1. orthorhombic Co3Ca2SrN3 in Cmmm, carriers: electrons: HSE06 (remark: without spin-orbit coupling) minimum eigenvalue of the electron effective mass tensor at the HSE06 level 0.40 m0, HSE06 electron effective mass along the heaviest direction 0.73 m0, assured m*_DOS,e (HSE06) 0.59 m0, HSE06 conduction-band complexity factor 1.4, assured HSE06 conduction-band complexity factor 1.4, smallest HSE06 direct gap between the first and second conduction bands near the band edge 0.03 eV
2. monoclinic MnMgF4 in P21/c: r2SCAN+U mass per unit volume 3.59 g/cm^3, E_hull (compound itself excluded from the hull) 7 meV/atom
3. rhombohedral Re3Mo3InTe8 in R3: r2SCAN+rVV10 bulk modulus 53 GPa
4. monoclinic V3Tl5O12 in C2/c: r2SCAN+U cell volume per atom 17.1 Å³ per atom
5. tetragonal AuAgNa4 in P4/mcc: r2SCAN+rVV10 magnetic moment per atom 0.00 Bohr magnetons per atom
6. orthorhombic YTlSiO4 in Pnma: r²SCAN magnetic moment per atom 0.00 Bohr magnetons per atom
7. monoclinic MnGeO4 in P2/c: r2SCAN, quasi-harmonic to first order average linear CTE at 300 K (r2SCAN) 5.5 ×10⁻⁶ K⁻¹, r²SCAN mean coefficient of linear thermal expansion (CLTE) between 300 and 1000 K 7.3 ×10⁻⁶ K⁻¹, average Grüneisen parameter at 300 K (r2SCAN) 1.29, r2SCAN thermal pressure coefficient at 300 K 3.98 MPa/K
8. orthorhombic Cd2MgCaO4 in Pmn21: r²SCAN clamped-ion dielectric permittivity ε(∞) 3.78, min. optical phonon freq. (Γ point) 61 cm-1, maximum phonon frequency ω_max at Γ (with NAC) 599 cm-1, average frequency of the IR-active modes 319 cm-1